- YGa2Si2 (space group C2/m): PBEsol (remark: doubtful) lattice parameter c 5.981 angstrom
- LiBrF4 (space group I-4): PBEsol (remark: doubtful) lattice parameter c 4.614 angstrom
- Rb2GeF4Br2 (space group I4/mmm), under biaxial strain of +1.5% in the (100) plane: r2SCAN lattice parameter c 9.080 angstrom, calculated density 3.462 g/cm^3, average nearest-neighbor distance ⟨dNN⟩ 2.190 angstrom, minimum distance from Rb to its nearest neighbors 2.860 angstrom, longest Rb–X distance (X = first-shell neighbor) 2.877 angstrom, perpendicular strain ε⊥ along the (100) normal -0.786 %
- Cd3SnSe4 (space group I-42m), -2% uniaxial strain along [100]: HSE06 lattice parameter c 12.66 angstrom, calculated density 5.148 g/cm^3, average nearest-neighbor distance ⟨dNN⟩ 2.697 angstrom, minimum distance from Sn to its nearest neighbors 2.890 angstrom, longest Sn–X distance (X = first-shell neighbor) 2.890 angstrom, average strain perpendicular to the loading direction 0.864 %
- Ti2ZnN MAX phase, ε_[1-100] = +2.4%, uniaxial: r2SCAN lattice parameter c 13.24 angstrom, calculated density 5.511 g/cm^3, average nearest-neighbor distance ⟨dNN⟩ 2.252 angstrom, minimum distance from N to its nearest neighbors 2.066 angstrom, longest N–X distance (X = first-shell neighbor) 2.096 angstrom, average strain perpendicular to the loading direction -0.485 %
- K2TlAsCl6 (space group R3), -0.8% biaxial strain in the (11-20) plane: HSE06 lattice parameter c 19.35 angstrom, calculated density 2.956 g/cm^3, average nearest-neighbor distance ⟨dNN⟩ 2.690 angstrom, minimum distance from As to its nearest neighbors 2.496 angstrom, longest As–X distance (X = first-shell neighbor) 2.522 angstrom
- InCu2Sn4 (space group R-3m), under biaxial strain of -2% in the (11-20) plane: r2SCAN lattice parameter c 27.34 angstrom, calculated density 7.535 g/cm^3, average nearest-neighbor distance ⟨dNN⟩ 2.720 angstrom, minimum distance from In to its nearest neighbors 2.732 angstrom, longest In–X distance (X = first-shell neighbor) 3.100 angstrom, perpendicular strain ε⊥ along the (11-20) normal 2.313 %
- ditungsten nitride (space group P63/mmc), under biaxial strain of +1.5% in the (10-10) plane: r2SCAN lattice parameter c 10.48 angstrom, calculated density 17.16 g/cm^3, average nearest-neighbor distance ⟨dNN⟩ 2.181 angstrom, minimum distance from N to its nearest neighbors 2.181 angstrom, longest N–X distance (X = first-shell neighbor) 2.197 angstrom, perpendicular strain ε⊥ along the (10-10) normal -1.373 %; vs experimental value: unstrained W2N (cubic, Fm-3m): density = 17.8 g/cm³ (298 K)
- CdI2-type nickel dioxide, ε_[1-100] = +0.8%, uniaxial: HSE06+D3 (remark: doubtful: two programs disagree under rVV10) lattice parameter c 4.581 angstrom
- TiWVC3 (space group P3m1), under biaxial strain of +0.5% in the (10-10) plane: r2SCAN lattice parameter c 7.464 angstrom, calculated density 8.944 g/cm^3, average nearest-neighbor distance ⟨dNN⟩ 2.131 angstrom, minimum distance from W to its nearest neighbors 2.160 angstrom, longest W–X distance (X = first-shell neighbor) 2.169 angstrom, perpendicular strain ε⊥ along the (10-10) normal -0.288 %
- Ge2SeTe (space group R3m), +1.5% uniaxial strain along [1-100]: r2SCAN+rVV10 lattice parameter c 23.77 angstrom, calculated density 5.426 g/cm^3, average nearest-neighbor distance ⟨dNN⟩ 2.679 angstrom, minimum distance from Ge to its nearest neighbors 2.603 angstrom, longest Ge–X distance (X = first-shell neighbor) 2.773 angstrom, average strain perpendicular to the loading direction -0.535 %
- Cd2SiS4 (space group I-42m), ε_[100] = +3%, uniaxial: r2SCAN lattice parameter c 9.509 angstrom, calculated density 3.619 g/cm^3, average nearest-neighbor distance ⟨dNN⟩ 2.250 angstrom, minimum distance from Si to its nearest neighbors 2.130 angstrom, longest Si–X distance (X = first-shell neighbor) 2.130 angstrom, average strain perpendicular to the loading direction -1.041 %